A (001) slab of nickel monosilicide (≈11 Å thick, Ni → Pt substitution at the outermost Ni sites) was studied in optB88-vdW, where its DOS within ~0.2 eV of E$_F$ equals 0.352 states/eV per atom.
CoCu$_4$(0001) surface (space group R-3m, No. 166) (slab thickness = 10.3 Å) was studied in PBEsol, where its DOS within ~0.2 eV of E$_F$ equals 0.555 states/eV per atom, its spin polarization P close to the Fermi level equals -36.16 % and its highest spin magnetic moment among all atomic sites equals 1.526 Bohr magnetons.
Within LDA, Pd$_4$Au$_5$ (space group Immm, No. 71) is found to have a DOS within ~0.2 eV of E$_F$ of 0.579 states/eV per atom.
Within r2SCAN+D3(BJ), the (100) surface of Ti2ZnSn (space group I4/mmm) (8.0 Å film) is found to have a DOS within ~0.2 eV of E$_F$ of 0.989 states/eV per atom.
An isolated sheet of ScGeSe$_3$ (space group Cmc2$_1$, No. 36) (1 monolayer) was studied in rVV10, where its DOS within ~0.2 eV of E$_F$ equals 0.329 states/eV per atom.
Fe$_5$Co$_4$Ni(110) surface (space group P4/m, No. 83) (slab thickness = 8.8 Å) was studied in HSE06, where its DOS within ~0.2 eV of E$_F$ equals 0.228 states/eV per atom, its spin polarization P close to the Fermi level equals 10.44 % and its highest spin magnetic moment among all atomic sites equals 3.423 Bohr magnetons.
Within LDA, fcc elemental silver(311) surface (slab thickness = 9.8 Å) is found to have a DOS within ~0.2 eV of E$_F$ of 0.283 states/eV per atom.
Within r2SCAN+SOC, PtAg$_3$(010) surface (space group C2/m, No. 12) (slab thickness = 4.2 Å) is found to have a DOS within ~0.2 eV of E$_F$ of 0.415 states/eV per atom.
Within HSE06, the (010) surface of Ti5CrN6 (space group C2/m) (4.4 Å film) (remark: not the ground state) is found to have a DOS within ~0.2 eV of E$_F$ of 0.261 states/eV per atom, a spin polarization P close to the Fermi level of -57.37 % and a highest spin magnetic moment among all atomic sites of 2.335 Bohr magnetons.
LaYRuCu(110) surface (space group F-43m, No. 216) (slab thickness = 7.3 Å) was studied in HSE06, where its DOS within ~0.2 eV of E$_F$ equals 0.651 states/eV per atom.
Within PBEsol, a (110) slab of Ca$_5$Zn$_4$Ge (about 10 Å thick, orientation given in the ordered crystal's axes, with strontium in place of the outermost calcium) is found to have a DOS within ~0.2 eV of E$_F$ of 0.815 states/eV per atom.
Within r2SCAN, Au$_5$Zn$_2$Al$_2$ (space group C2/m, No. 12) is found to have a DOS within ~0.2 eV of E$_F$ of 0.239 states/eV per atom.
inverse Heusler Mn$_2$CoGa(110) surface (slab thickness = 4.0 Å) was studied in PBEsol+SOC, where its DOS within ~0.2 eV of E$_F$ equals 0.664 states/eV per atom, its highest spin magnetic moment among all atomic sites equals 3.716 Bohr magnetons and its maximum absolute local orbital moment equals 0.061 Bohr magnetons.
Within r2SCAN, Zr$_3$TiRh$_4$(110) surface (space group P4/mmm, No. 123) (slab thickness = 8.8 Å) is found to have a DOS within ~0.2 eV of E$_F$ of 0.773 states/eV per atom.
Within HSE06, a (100) slab of Hf$_3$Si (≈11 Å thick, Hf → Ti substitution at the outermost Hf sites) is found to have a DOS within ~0.2 eV of E$_F$ of 0.478 states/eV per atom, a spin polarization P close to the Fermi level of 1.89 % and a highest spin magnetic moment among all atomic sites of 1.302 Bohr magnetons.
MgSc$_2$Co(110) surface (space group P4/mmm, No. 123) (slab thickness = 6.6 Å) was studied in PBEsol (remark: doubtful), where its DOS within ~0.2 eV of E$_F$ equals 1.029 states/eV per atom.